Ca2Y2HfCO2N2 [P4/nmm]
functional: r2SCAN meta-GGA
formation energy: -2.24 eV per atom